{"formula": "zinc-blende ZnSe", "sg": "F-43m", "case": "Au-for-Zn substitution (AuZn), μi = μi(pure element) for every species", "xc": "rev-vdW-DF2 with HSE06 band edges", "remark": "not checked against measurements", "defect formation enthalpy with the Fermi energy at midgap [eV]": 2.31, "ground-state defect charge for EF − EV = Eg/2 [e]": -1}
{"formula": "amorphous In-Ga-Zn-O (In:Ga:Zn = 1:3:2)", "case": "Ga atom (bonded to 4 O; 3.58 Å from the defect) at interstitial H (charge +1; as a hydroxyl; nearest metals Zn at 2.5 Å, In at 2.7 Å, Zn at 2.8 Å, Ga at 3.0 Å and Zn at 3.0 Å)", "xc": "LAK on r2SCAN geometries", "remark": "such values missed their lab check; a learned potential made the glass", "⁷¹Ga quadrupole coupling C_Q (eQV_zz/h) [MHz]": 8.4}
{"formula": "wurtzite-structure ZnO containing 4.17 at.% sodium and 4.17 at.% boron relative to total cations", "case": "zero external stress, random alloy modelled by one Zn₄₄Na₂B₂O₄₈ SQS, no domain walls", "xc": "r²SCAN", "remark": "the same calculation in r2SCAN+rVV10 missed its lab check", "piezoelectric charge coefficient (d33) [pm/V]": 10.8, "piezoelectric charge coefficient (d31) [pm/V]": -5.4, "piezoelectric charge coefficient (d15) [pm/V]": -12.3, "clamped-film piezoelectric coefficient d33,f along c [pm/V]": 5.44}
{"formula": "an isolated pair of neutral O and Tl atoms", "case": "lowest electronic state found, head-on collision, by centre-of-mass energy", "xc": "scalar-relativistic r2SCAN", "remark": "not checked against measurements", "minimum interatomic separation R_min in a collision at 1000 eV [angstrom]": 0.502, "minimum interatomic separation R_min in a collision at 3000 eV [angstrom]": 0.3384}
{"formula": "amorphous In-Ga-Zn-O (In:Ga:Zn = 2:1:2)", "case": "In atom (neighbours O at 2.03, 2.14, 2.15 and 2.63 Å; H at 1.75 Å; nearest metal In at 2.99 Å; 1.75 Å from the defect) at an O vacancy holding one H (charge +1; as H on metal; the missing O was bonded to 2 In and 2 Zn; nearest metals In at 2.1 Å, In at 2.3 Å, Zn at 2.5 Å, Zn at 3.1 Å and In at 3.7 Å)", "xc": "HSE06 on r2SCAN geometries", "remark": "such values missed their lab check, which had only other elements; a learned potential made the glass", "¹¹⁵In quadrupolar coupling constant C_Q [MHz]": -451, "electric-field-gradient (EFG) asymmetry η": 0.17}
{"formula": "second intermediate in the aqueous cleavage of the B-O bond of B(OH)2-OSi(OH)3 (a cluster model of borosilicate glass) by HF2⁻", "case": "3 further explicit waters, etchant at 1 mol/L, associative path; at this point: adduct", "xc": "B3LYP-D4/C-PCM", "B–O distance to the leaving group [angstrom]": 1.457, "B-F bond length (entering group) [angstrom]": 1.442, "angle subtended at the central atom by the added group and the leaving group [deg]": 109}
{"formula": "reaction AlCpI2* → AlI2* + (Cp)* on Al-terminated θ-CuAl2(001)", "xc": "harmonic transition-state theory on r2SCAN+rVV10//rev-vdW-DF2", "remark": "the same calculation in rev-vdW-DF2 missed its lab check on barriers; an adsorbate has partly split", "log10 of the rate constant of the forward reaction in s⁻¹ at 200 °C": 5.9, "log10 of the rate constant of the forward reaction in s⁻¹ at 300 °C": 6.7, "log10 of the rate constant of the forward reaction in s⁻¹ at 400 °C": 7.3}
{"formula": "glassy AlF₃", "case": "reaction Al(CH3)* + 2 F* → Al vacancy + AlF2(CH3)(g) at a top Al atom (originally bonded to 5 F), A = 1.39 nm² per surface cell", "xc": "RPBE//r2SCAN+rVV10", "remark": "not checked against measurements; one site of one small amorphous model", "desorption energy of the volatile etch product [eV]": 2.25}
{"formula": "Zr-doped polar orthorhombic HfO₂ (Pca2₁) with Zr on 50% of cation sites", "case": "fully relaxed, single Hf₁₆Zr₁₆O₆₄ SQS", "xc": "r2SCAN+rVV10", "average volume per cation [Å^3]": 33.49, "mean polar shift of the anions from ideal fluorite positions [angstrom]": 0.287}
{"formula": "aqueous conversion of [Fe(C2H3N3)(H2O)5]²⁺ (octahedral, quintet, ligand bound by 1 ring N, protonated at ring N) to [Fe(C2H3N3)(H2O)4]²⁺ (trigonal bipyramidal, quintet, ligand bound by 1 ring N, protonated at ring N)", "case": "balanced by liquid water; ligand, in any protonation state: 1,2,4-triazole", "xc": "r2SCAN-D4/SMD//B3LYP-D4 with no outer waters", "remark": "not checked against measurements", "ΔG°(25 °C) [kJ/mol]": 22.9}
{"formula": "bare W(110)", "case": "reaction HfCl4 → HfCl3* + Cl* at a full inhibitor layer of 1-hexyne (bound by BuCCH → C6H9* + ½ H2; 5.4 per nm²), 1.48 nm² cell, gas at 10 Pa", "xc": "transition-state theory on optB88-vdW//r2SCAN+rVV10", "remark": "not checked against measurements; from a constrained structure, not a true saddle; the inhibitors move aside, over an unknown barrier; the top may be a constrained point on the way into the layer; with estimated vibrations", "Ea(from adsorbed state, 250 °C) in the Arrhenius rate law [eV]": 2.21, "log10 of the forward rate constant from the adsorbed state (s⁻¹) at 250 °C": -9.2, "log10 of the site-normalized forward reaction rate in s⁻¹ at 250 °C, treating the reaction as irreversible": -17.3}
{"formula": "ScAl₇N₈", "sg": "Cm", "case": "B-for-N substitution (BN), ordered alloy, Wyckoff position 2a, coordinated by 4 Al at an average distance of 1.94 Å", "xc": "DD-RSH-CAM", "shortest B–Al bond length, q = -1 [angstrom]": 2.04, "displacement of B from the lattice site in charge state -1 [angstrom]": 0.06, "shortest B–Al bond length, q = -2 [angstrom]": 2.00, "displacement of B from the lattice site in charge state -2 [angstrom]": 0.11}
{"formula": "electron-impact ion-pair formation from gas-phase HfFCl₃ giving HfCl₃⁺ and F⁻", "xc": "ωB97M-V//ωB97X-D3(BJ)", "remark": "not checked against measurements", "0 K thermochemical limit for the reaction [eV]": 11.30}
{"formula": "gas-phase dissociative ionization e⁻ + InMe2(PH3) → InMe(PH3) + CH3⁺ + 2 e⁻", "xc": "CCSD(T)//ωB97X-D3(BJ)", "remark": "not checked against measurements", "0 K thermochemical limit for the reaction [eV]": 10.94}
{"formula": "amorphous In-Ga-Zn-O (In:Ga:Zn = 1:1:4)", "case": "Ga atom (bonded to 5 O at 1.87 to 2.09 Å), pristine structure from quench run 1", "xc": "r2SCAN with semicore states", "remark": "such values missed their lab check; a learned potential made the glass", "⁷¹Ga quadrupole coupling C_Q (eQV_zz/h) [MHz]": 23.5}
{"formula": "amorphous Si₃N₄ with 4.3 NH₂ and 4.3 NH per 100 Å² of surface", "case": "reaction N-H* + Ru(EtCp)(dmpd) → N-Ru(EtCp)* + Hdmpd (Ru(EtCp)(dmpd) = (2,4-dimethylpentadienyl)(ethylcyclopentadienyl)ruthenium) at a full inhibitor layer of acetic acid (bound by AcOH + NH2* → C2H3O2* + NH3; 4.3 per nm²), less one molecule per cell,, slab cell with a surface area of 1.16 nm²", "xc": "optB88-vdW//r2SCAN+rVV10", "remark": "not checked against measurements; its edge-sharing tetrahedra may be unusually reactive; one patch of a glass that a learned potential made; the slab has a lower form", "energy change of reaction from isolated reactants to adsorbed products [eV]": 0.75, "ΔE_rxn (separated reactants → separated products) [eV]": 1.52}
{"formula": "amorphous In-Ga-Zn-O (In:Ga:Zn = 5:1:6)", "case": "O atom (bonded to 1 Ga and 3 Zn at 1.82 to 2.10 Å), pristine structure from quench run 4", "xc": "LAK on r2SCAN geometries", "remark": "such values missed their lab check; a learned potential made the glass", "electric quadrupole coupling constant C_Q of the O-17 nucleus [MHz]": 3.85}
{"formula": "SiO₂ (amorphous, surface OH: 4.1 nm⁻²)", "case": "band of the bend of OH bonded to Si (the lower in wavenumber of 2 such; one mode per cell) at the reacting site after the step O-H* + O-SiMe2(NMe2)* → (O)2SiMe2* + HNMe2 (earlier: SiMe2(NMe2)2 binds at O-H and loses NMe2 as HNMe2), A_cell = 1.5 nm²", "xc": "r2SCAN+rVV10", "remark": "not checked against measurements; one small patch, and a learned potential made the glass; the product may have lower forms", "IR intensity per cell from the dynamic dipole normal to the surface [km/mol]": 48}
{"formula": "CaPd₂P₂", "sg": "I4/mmm", "case": "no grain boundaries, completely diffuse surface scattering, orientation average", "xc": "PBEsol + a Boltzmann size-effect model", "remark": "not checked against measurements; its bulk resistivity comes from a calculation that missed its lab check", "film resistivity ρ at t = 5 nm, T = 295 K [micro-ohm cm]": 35.9, "film resistivity ρ at t = 10 nm, T = 295 K [micro-ohm cm]": 28.6, "film resistivity ρ at t = 20 nm, T = 295 K [micro-ohm cm]": 24.8, "film resistivity ρ at t = 50 nm, T = 295 K [micro-ohm cm]": 22.5}
{"formula": "gaseous furan", "xc": "binary-encounter-Bethe (BEB) theory on Hartree-Fock orbitals with an ωB97M-V threshold", "maximum total electron ionization cross section σ_max [Å²]": 9.51}
{"formula": "bare ruthenium(0001)", "case": "NH3 adsorbed on a full inhibitor layer of aniline (bound by aniline → C6H6N* + ½ H2; 1.9 per nm²), in-plane cell area 1.57 nm², pressure of the gas 10 Pa", "xc": "transition-state theory on optB88-vdW//r2SCAN+rVV10", "remark": "r2SCAN+rVV10 missed its lab check on layers' densities and losses", "log10(equilibrium coverage) of the molecularly adsorbed species at 250 °C, as a fraction of sites and with reactions neglected": -5.2}
{"formula": "Cl_O in amorphous In-Ga-Zn-O (In:Ga:Zn = 5:1:3)", "case": "EF = CBM, chemical-potential references ½Cl₂, ½O₂", "xc": "HSE06", "remark": "a learned potential made the glass; not checked against measurements; some sites trap no further electrons", "site-to-site variation (standard deviation) of ΔHf for the defect with charge +1 [eV]": 0.81}
{"formula": "gas-phase silylation reaction SiHCl₃ + SiH₂Cl₂ → SiHCl₂SiHCl₂ + HCl", "xc": "ωB97X-D3(BJ)", "d(Si-Cl) for the reacting bond of reactant 1 [angstrom]": 2.03, "Mayer bond order of the reacting Si-Cl bond in the first reactant": 1.22, "Hirshfeld partial charge on the Si atom of the first reactant [e]": 0.35, "length of the reacting H–Si bond in the second reactant [angstrom]": 1.47, "second-reactant Mayer bond order for the H–Si bond that undergoes reaction": 0.94}
{"formula": "4H-SiC:As (P63mc, [As] = 1.0×10²¹ cm⁻³, 2.08% of Si sites)", "case": "r2SCAN cell dimensions of the dopant-free crystal, periodic neutral dopants, k site 4-fold coordinated by C, local point group 3m, spin-orbit effects excluded", "xc": "r²SCAN", "remark": "the same calculation in HSE06 missed its lab check; another form is close in energy, and other methods may prefer it", "calculated change in the gap between the host-like VBM and CBM on doping [eV]": -0.023}
{"formula": "BaHg₂Tl₂", "sg": "P4₂/mnm", "case": "relaxed using the r2SCAN functional", "xc": "HSE06 + Boltzmann transport with a constant relaxation time", "remark": "the same calculation in r2SCAN missed its lab check on Hall coefficients for a constant mean free path; the mean Hall coefficient's sign depends on the scattering that is assumed", "ordinary Hall coefficient for B ∥ a and ωcτ ≪ 1 at 295 K (RH < 0 for electrons) [×10⁻¹⁰ m³/C]": -2.79, "RH (ordinary, B → 0, B ∥ c, T = 295 K, negative if electron-like) [×10⁻¹⁰ m³/C]": 2.95, "direction-averaged ordinary low-field Hall coefficient RH at 295 K (negative for electrons) [×10⁻¹⁰ m³/C]": -0.879}
{"formula": "amorphous Ga-Zn mixed oxide with a molar Ga-to-Zn ratio of 5:1", "case": "O atom (bonded to 3 Ga; 3.20 Å from the defect) at an O vacancy (charge 0; the missing O was bonded to 2 Ga and 2 Zn; nearest metals Zn at 1.6 Å, Ga at 1.6 Å, Zn at 2.2 Å, Ga at 2.3 Å and Ga at 3.2 Å)", "xc": "HSE06 on r2SCAN geometries", "remark": "such values missed their lab check; a learned potential made the glass; the sign means little, as η is near 1", "electric quadrupole coupling constant C_Q of the O-17 nucleus [MHz]": 5.43}
{"formula": "amorphous Ta2O5 with 4.7 OH per nm²", "case": "reaction O-H* + Hf(NMe2)4 → O-Hf(NMe2)3* + HNMe2 (Hf(NMe2)4 = tetrakis(dimethylamido)hafnium) at a full inhibitor layer of trimethoxy(propyl)silane (bound by Si(nPr)(OMe)3 + H* → SiC5H13O2* + CH4O; 1.6 per nm²), less one molecule per cell,, 1.27 nm² cell", "xc": "HSE06-D3(BJ)//r2SCAN+rVV10", "remark": "not checked against measurements; a higher saddle may lie on the way; an unconfirmed saddle; one patch of a glass that a learned potential made; the slab has a lower form", "TS energy relative to separated reactants [eV]": -1.42}
{"formula": "amorphous Al₂O₃ with 7.2 OH per 100 Å² of surface", "case": "reaction O-H* + MoO2Br2 → O-MoO2Br* + HBr at a full inhibitor layer of acetic acid (bound by AcOH + OH* → C2H3O2* + H2O; 5.4 per nm²), in-plane cell area 1.11 nm², pressure of the gas 10 Pa", "xc": "transition-state theory on optB88-vdW//r2SCAN+rVV10", "remark": "not checked against measurements; one patch of a glass that a learned potential made; the reference layer relaxed to a lower form; the slab has a lower form; with estimated vibrations", "Ea(from adsorbed state, 400 °C) in the Arrhenius rate law [eV]": 1.70, "log10 of the forward rate constant from the adsorbed state (s⁻¹) at 400 °C": 0.5, "log10 of the reactive sticking probability at 400 °C": -10.5}
{"formula": "B4 zinc oxide", "case": "Na-Al pair (NaZn–AlZn), charge state 0", "xc": "r²SCAN", "O Bader charge (one atom, 1.1 Å from the defect center) [e]": -1.47, "average partial charge from Bader analysis of 2 oxygen atoms 2.4 Å away from the defect center [e]": -1.44, "average partial charge from Bader analysis of 2 oxygen atoms 2.7 Å away from the defect center [e]": -1.29, "Zn Bader charge (one atom, 2.7 Å from the defect center) [e]": 1.27, "O Bader charge (one atom, 3.3 Å from the defect center) [e]": -1.44, "average partial charge from Bader analysis of 2 oxygen atoms 3.6 Å away from the defect center [e]": -1.28}
{"formula": "one Ar atom on free-standing monolayer h-BN with a triangular nine-atom hole (six B and three N) whose 9 rim atoms each carry one H", "xc": "r2SCAN+rVV10", "ZPE correction (permeation TS minus free-gas reference) [eV]": 0.014}
{"formula": "Mo(110)-(2×1)-O (θ = 1/2, 3-fold hollow sites)", "case": "F atom (bonded to Mo; F-Mo 1.86 Å) of intact adsorbed MoF6, θ = 0.89 nm⁻²", "xc": "PBEsol ΔSCF on r2SCAN+rVV10 geometries", "remark": "not checked against measurements; partly dissociated, with a bond stretched by over 18%; at best metastable, as a reacted form is lower; a bond of the surface opens", "F 1s binding energy shift relative to F bonded to Mo in gas-phase MoF₆ (work function of the adsorbate-free surface added) [eV]": -4.22}
{"formula": "bare copper(111)", "case": "reaction CH3O3S* + H2 → MeSO3H + H* at a full inhibitor layer of methanesulfonic acid (bound by MeSO3H → CH3SO3* + ½ H2; 5.4 per nm²), slab cell with a surface area of 1.48 nm²", "xc": "RPBE//r2SCAN+rVV10", "remark": "r2SCAN+rVV10 missed its lab check on layers' densities and losses", "activation barrier from the adsorbed state [eV]": 0.41, "TS energy relative to separated reactants [eV]": 0.93, "energy change of reaction from isolated reactants to adsorbed products [eV]": -0.21, "ΔE_rxn (separated reactants → separated products) [eV]": -1.20, "desorption energy of the gaseous by-product [eV]": -0.99}